Computed values

Crystal; Method; Remark; Jump rate per path along the easiest diffusion direction at 25 °C [s⁻¹]; Jump rate per path along the easiest diffusion direction at 100 °C [s⁻¹]; Jump rate per path along the easiest diffusion direction at 250 °C [s⁻¹]; Jump rate per path along the easiest diffusion direction at 400 °C [s⁻¹]
isolated Ag atom on 2×1-reconstructed Si(100) with each dimer atom capped by one H; transition-state theory on PBEsol with r²SCAN+rVV10's prefactor; "the same calculation in r2SCAN+rVV10 missed its lab check on barriers; it lies within the top layers, so is no ordinary adatom"; 4.8e+07; 3.5e+08; 3.4e+09; 1.2e+10